Calculated properties

Within GFN1-xTB (tight binding), 2H-silicon carbide (space group P6$_{3}$mc) (biaxial ε$_{∥}$ = -2%, (11$\bar{2}$0) plane) is found to have an energy relative to the unstrained cell of 13.33 meV/atom and a mean in-plane stress, positive in tension of -9.626 GPa.
Within r2SCAN, KNaAl2Te4 (space group I422) (+1.5% uniaxial strain along [001]) is found to have an energy relative to the unstrained cell of 1.478 meV/atom and a uniaxial stress, positive in tension of 1.012 GPa.
Within MACE-MPA-0 (machine-learned potential), GeSiO$_{4}$ (space group C2) (biaxial ε$_{∥}$ = -1.2%, (001) plane) is found to have an energy relative to the unstrained cell of 0.995 meV/atom and a mean in-plane stress, positive in tension of -0.814 GPa.
Within GFN1-xTB (tight binding), gallium aluminum arsenide (Ga$_{2}$AlAs$_{3}$) (space group Imm2) (biaxial ε$_{∥}$ = -2%, (001) plane) is found to have an energy relative to the unstrained cell of 5.134 meV/atom and a mean in-plane stress, positive in tension of -1.827 GPa.
hafnium zirconium titanium nitride (Hf$_{3}$Zr$_{2}$TiN$_{6}$) (space group C2/m) (uniaxial [001] strain of +3.6%) was studied in PET-OMAD-S (machine-learned potential), where its energy relative to the unstrained cell equals 13.85 meV/atom and its uniaxial stress, positive in tension equals 10.77 GPa.
ScGa2AlO6 (space group Cm) (-1.5% biaxial strain in the (100) plane) was studied in PBE, where its energy relative to the unstrained cell equals 3.540 meV/atom and its mean in-plane stress, positive in tension equals -3.424 GPa.
Within PET-OMat-S (machine-learned potential), indium gallium arsenide (In$_{2}$Ga$_{3}$As$_{5}$) (space group R3m) (biaxial ε$_{∥}$ = +2%, (0001) plane) is found to have an energy relative to the unstrained cell of 7.229 meV/atom and a mean in-plane stress, positive in tension of 2.154 GPa.
Within PBEsol, wurtzite gallium arsenide (space group P6$_{3}$mc) (uniaxial [0001] strain of +1.5%) is found to have an energy relative to the unstrained cell of 2.206 meV/atom and a uniaxial stress, positive in tension of 2.060 GPa.
fluorite-type LuH2 (space group Fm-3m) (-3% biaxial strain in the (001) plane, other dimensions held) was studied in PET-OMat-S (machine-learned potential), where its energy relative to the unstrained cell equals 12.78 meV/atom and its mean in-plane stress, positive in tension equals -7.055 GPa.
Within SevenNet-l3i5 (machine-learned potential), intermetallic Mn$_{2}$FeCo (space group Pmmm) (+1.5% biaxial (001) strain at constant perpendicular cell length) (remark: doubtful: it relaxed to a cell whose proportions differ from the given one's by over 8%) is found to have an energy relative to the unstrained cell of 8.228 meV/atom and a mean in-plane stress, positive in tension of 7.629 GPa.
Within PBEsol, silver gold sulfide (AgAuS) (space group Fddd) (biaxial ε$_{∥}$ = +1.2%, (001) plane) is found to have an energy relative to the unstrained cell of 0.549 meV/atom and a mean in-plane stress, positive in tension of 0.412 GPa.
hafnium tin oxide (HfSnO$_{4}$) (space group P2$_{1}$/m) (biaxial ε$_{∥}$ = +1%, (010) plane) was studied in PBEsol, where its energy relative to the unstrained cell equals 1.697 meV/atom and its mean in-plane stress, positive in tension equals 2.569 GPa.
Within PBEsol, tantalum niobium phosphide (TaNb$_{3}$P$_{4}$) (space group C2) (uniaxial [100] strain of -1%) is found to have an energy relative to the unstrained cell of 1.932 meV/atom and a uniaxial stress, positive in tension of -3.924 GPa.
Co2PtNiSi4 (space group Pm) (-1.5% biaxial strain in the (001) plane) was studied in GFN1-xTB (tight binding) (remark: doubtful: it relaxed to a cell whose proportions differ from the given one's by over 8%), where its energy relative to the unstrained cell equals 3.025 meV/atom and its mean in-plane stress, positive in tension equals -2.862 GPa.
Within LDA, AlBNP (space group P3m1) (biaxial ε$_{∥}$ = -2%, (0001) plane) is found to have an energy relative to the unstrained cell of 13.11 meV/atom and a mean in-plane stress, positive in tension of -9.758 GPa.
Cs$_{2}$MgH$_{2}$F$_{2}$ (space group I4/mmm) (uniaxial [001] strain of +3%) was studied in PBEsol, where its energy relative to the unstrained cell equals 0.993 meV/atom and its uniaxial stress, positive in tension equals 0.723 GPa.
Within PBEsol, Ge$_{2}$Si$_{3}$ (space group C2/m) (biaxial ε$_{∥}$ = -1.2%, (001) plane) is found to have an energy relative to the unstrained cell of 3.122 meV/atom and a mean in-plane stress, positive in tension of -1.987 GPa.
InGaAl4N6 (space group Cm) (-1.6% biaxial strain in the (100) plane) was studied in PET-OMAD-S+D3(BJ) (machine-learned potential), where its energy relative to the unstrained cell equals 5.875 meV/atom and its mean in-plane stress, positive in tension equals -5.381 GPa.
Within PBEsol, Ga3As2Sb (space group Imm2) (-1.5% biaxial strain in the (001) plane) is found to have an energy relative to the unstrained cell of 3.865 meV/atom and a mean in-plane stress, positive in tension of -1.623 GPa.
Within r2SCAN, a two-dimensional structure of bismuth telluroiodide (both in-plane lattice constants changed by +1.5%) is found to have an energy relative to the unstrained cell of 2.569 meV/atom and a mean in-plane stress, positive in tension of 0.547 N/m.
hexagonal GST-147 (+3% biaxial (0001) strain at constant perpendicular cell length) was studied in rev-vdW-DF2, where its energy relative to the unstrained cell equals 15.92 meV/atom and its mean in-plane stress, positive in tension equals 2.532 GPa.
Co6TiMgC2 (space group P4/mmm) (-1% uniaxial strain parallel to [100]) was studied in r2SCAN, where its energy relative to the unstrained cell equals 1.205 meV/atom and its uniaxial stress, positive in tension equals -3.743 GPa.
Within PBE, indium gallium arsenide (InGa$_{4}$As$_{5}$) (space group R3m) (uniaxial [1$\bar{1}$00] strain of +0.8%) is found to have an energy relative to the unstrained cell of 0.395 meV/atom and a uniaxial stress, positive in tension of 0.717 GPa.
In$_{2}$AsP (space group P3m1) (biaxial ε$_{∥}$ = +2%, (0001) plane) was studied in PBEsol, where its energy relative to the unstrained cell equals 8.170 meV/atom and its mean in-plane stress, positive in tension equals 2.380 GPa.
Cd5Zn3SSe7 (space group R3m) (-3.6% biaxial strain in the (0001) plane) was studied in PBEsol, where its energy relative to the unstrained cell equals 21.36 meV/atom and its mean in-plane stress, positive in tension equals -3.686 GPa.
Within PET-OMat-S (machine-learned potential), intermetallic RuCo$_{4}$Ni$_{2}$ (space group Cm) (biaxial ε$_{∥}$ = +0.8%, (010) plane) is found to have an energy relative to the unstrained cell of 1.644 meV/atom and a mean in-plane stress, positive in tension of 2.900 GPa.
tin silicide (SnSi$_{7}$) (space group R3) (-4.5% biaxial (11$\bar{2}$0) strain at constant perpendicular cell length) was studied in GFN1-xTB (tight binding), where its energy relative to the unstrained cell equals 57.00 meV/atom and its mean in-plane stress, positive in tension equals -10.60 GPa.
TiPt3Si4 (space group Pm) (+1.5% biaxial strain in the (001) plane) was studied in PET-MAD-S 1.6 (machine-learned potential), where its energy relative to the unstrained cell equals 4.348 meV/atom and its mean in-plane stress, positive in tension equals 2.941 GPa.
gallium aluminum nitride (Ga$_{3}$AlN$_{4}$) (space group Pm) (biaxial ε$_{∥}$ = -0.75%, (001) plane) was studied in PET-OMAD-S (machine-learned potential), where its energy relative to the unstrained cell equals 1.477 meV/atom and its mean in-plane stress, positive in tension equals -2.844 GPa.
Within MACE-MPA-0 (machine-learned potential), lithium palladium hydride (Li$_{2}$PdH$_{4}$) (space group I4/mmm) (biaxial ε$_{∥}$ = +3%, (001) plane) is found to have an energy relative to the unstrained cell of 4.521 meV/atom and a mean in-plane stress, positive in tension of 2.384 GPa.
InAl$_{2}$As$_{2}$Sb (space group Imm2) (uniaxial [001] strain of -1%) was studied in MACE-MPA-0 (machine-learned potential), where its energy relative to the unstrained cell equals 0.374 meV/atom and its uniaxial stress, positive in tension equals -0.437 GPa.
Within SevenNet-l3i5 (machine-learned potential), CeB6 (space group Pm-3m) (-0.5% uniaxial strain along [111]) is found to have an energy relative to the unstrained cell of 0.125 meV/atom and a uniaxial stress, positive in tension of -0.805 GPa.